{"compound": "a-InGaZnO4", "system": "In atom (with a share of the trapped electrons; neighbours O at 2.16, 2.21, 2.32 and 2.33 Å; nearest metal Zn at 2.73 Å; 1.9 Å from the defect) at an O vacancy (charge 0; the missing O was bonded to 2 In, 1 Ga and 1 Zn; nearest metals In at 1.9 Å, Zn at 2.0 Å, Ga at 2.0 Å, In at 2.1 Å and Zn at 3.3 Å)", "method": "LAK ΔSCF on r2SCAN geometries", "remark": "not checked against measurements; a learned potential made the glass", "indium 3d core-level binding energy minus its mean value in the film without defects [eV]": 0.00}
{"compound": "In-Ga-Zn oxide (amorphous, 5:1:3 metal atomic ratio)", "system": "In atom (with a share of the trapped electrons; neighbours O at 2.11, 2.20, 2.20, 2.22 and 2.49 Å; nearest metal In at 2.84 Å; 2.12 Å from the defect) at an O vacancy (charge 0; the missing O was bonded to 3 In and 1 Ga; nearest metals In at 2.0 Å, In at 2.1 Å, In at 2.3 Å, Ga at 2.6 Å and In at 3.5 Å)", "method": "LAK ΔSCF on r2SCAN geometries", "remark": "not checked against measurements; a learned potential made the glass; it may ionize in a larger cell", "indium 3d core-level binding energy minus its mean value in the film without defects [eV]": -0.40}
{"compound": "a-InZnO (In:Zn = 1:1)", "system": "random atom, pristine", "method": "LAK ΔSCF on r2SCAN geometries", "remark": "not checked against measurements; a learned potential made the glass", "average In 3d binding energy shift of 8 sites with respect to the In average in the defect-free film [eV]": 0.18, "In 3d core-level binding energy shift relative to the In average in the defect-free film (minimum over 8 sites) [eV]": -0.23, "ΔBE(In 3d) relative to the In mean in the defect-free film (max of 8 sites) [eV]": 0.64, "1σ of the In 3d CLS (N = 8 sites) [eV]": 0.31, "average In 3d binding energy shift of the 3 In atoms coordinated by 5 O, with respect to the In average in the defect-free film [eV]": 0.13, "average In 3d binding energy shift of the 5 In atoms coordinated by 6 O, with respect to the In average in the defect-free film [eV]": 0.21}
{"compound": "a-In2O3", "system": "In atom (neighbours O at 2.06, 2.14 and 2.17 Å; H at 1.78 and 2.20 Å; nearest metal In at 3.35 Å; 1.78 Å from the defect) at an O vacancy holding two H (charge 0; as two H on metals; the missing O was bonded to 4 In; nearest metals In at 2.0 Å, In at 2.1 Å, In at 2.9 Å, In at 3.2 Å and In at 3.6 Å)", "method": "r2SCAN ΔSCF", "remark": "not checked against measurements; a learned potential made the glass; the structure isn't a minimum in HSE06", "indium 3d core-level binding energy minus its mean value in the film without defects [eV]": 0.31}